ordered Ge$_{0.25}$Si$_{0.75}$ (space group No. 11) by HSE06 -> calculated direct band gap 0.911 eV
Rb$_{2}$O (space group No. 166), (10-11) slab, thickness t = 14.6 Å by PBEsol -> calculated direct band gap 0.388 eV